First-principles data

DFT (r2SCAN) predicts that Ca2Y2HfCO2N2 (space group I4/mmm) has a compression modulus of 154 GPa.
r²SCAN+rVV10 predicts that Ir12Th4K5Si12 (space group Cmmm) has a cell volume per atom of 23.8 Å³/atom.
DFT (PBEsol) gives Al2BeC2 (space group P1) a magnetic moment of 0.00 μB per atom.
DFT (r2SCAN) gives Zr3Sc4RbN8 (space group P6_3/mmc) a cell volume per atom of 12.7 Å³/atom.
DFT (r2SCAN) predicts that Al5Sc8N4 (space group P6_3/m) has a ΔEf of -1.19 eV per atom.
r²SCAN+rVV10 predicts that Ag18Ba3Rb2 (space group R-3m) has a magnetic moment of 0.00 μB per atom.
r²SCAN+rVV10 predicts that Ta7O17 (space group Pmmm) has a cell volume per atom of 18.4 Å³/atom.
r²SCAN+rVV10 predicts that Y6SiTe7 (space group P-1) has a mass density of 5.33 g/cm³, an energy relative to competing phases of 16 meV/atom and a cohesive energy per atom of 5.03 eV per atom.